Simulation summary

Calculations on LiBeGe [P-6m2, hexagonal] with r²SCAN yield a mean atomic volume of 13.4 Å3/atom. Calculations on LiNiAl2 [Fm-3m, cubic] with r²SCAN yield a mean atomic volume of 12.4 Å3/atom. Calculations on ZrTiAl [P63/mmc, hexagonal] with PBEsol yield a net magnetic moment μ of 0.00 Bohr magnetons per atom. With r²SCAN, we obtain for KLiMgTe2 [I-4m2, tetragonal] a mean atomic volume of 31.1 Å3/atom. With r²SCAN+U, we obtain for NiFeO(AsO4) [P4122] a D_calc of 4.73 g/cc and an E_compound − E_competing phases of 32 meV atom⁻¹. With r²SCAN, we obtain for Co2N [Fd-3m, cubic] an E_form of 0.32 eV/atom. Calculations on Föppl-structure Li2O2 with PBE yield a D_calc of 2.29 g/cc, an E_compound − E_competing phases of -29 meV atom⁻¹ and an atomization energy per atom of 3.77 eV/atom. Experimentally, it has a density of 2.31 g/cm³ (hexagonal, 298 K). Calculations on BaU2O7 [I41/amd, tetragonal] with r²SCAN+U yield a D_calc of 7.82 g/cc and an E_compound − E_competing phases of -20 meV atom⁻¹. With r²SCAN, we obtain for BeB2Se4 [I-42m, tetragonal] a D_calc of 4.87 g/cc, an E_compound − E_competing phases of 86 meV atom⁻¹ and an atomization energy per atom of 4.06 eV/atom. With vdW-DF3-opt2, we obtain for PdSeS [P21/c, monoclinic] an exfoliation energy per unit area of 27.3 meV Å⁻². With r²SCAN+U, we obtain for La2NiTcO6 [P21/c] a maximum on-site magnetic moment of 1.64 Bohr magnetons, a spontaneous magnetization of 0.00 T and a lowest energy among non-FM spin configurations, referenced to FM of -105 meV per magnetic atom. With r²SCAN+rVV10, we obtain for TeS2 [C2] a net magnetic moment μ of 0.00 Bohr magnetons per atom.